Computed values

Task: estimate the DFT-r2SCAN result for Cs12FeIr3F28 (021) (Immm, no. 71).
Answer: surface energy 0.21 J/m2

Q: What does r2SCAN+rVV10 give for Na2CuSb (110) (Cmcm, no. 63)?
A: The surface energy is 0.48 J/m2.

Q: What does DFT-r2SCAN give for Cu8Ge3 (31-2) (C2/m, no. 12)?
A: The surface energy is 0.96 J/m2.

Q: What does DFT-r2SCAN give for Mg15CdGa8P8N32 (100) (P1, no. 1)?
A: The surface energy is 1.44 J/m2.

Q: What does DFT-r2SCAN give for the (011) surface of Mg8Cd8OTe3Se12 (C2)?
A: The surface energy is 0.38 J/m2.

Q: What does DFT-r2SCAN give for the (10-12) surface of YHf2N3 (P-3m1)?
A: The surface energy is 1.54 J/m2.

Task: estimate the DFT-r2SCAN result for 1T-palladium diselenide (0001).
Answer: surface energy 0.11 J/m2

Task: estimate the DFT-r2SCAN result for ZrCoGe (101) (Pnma, no. 62).
Answer: surface energy 1.71 J/m2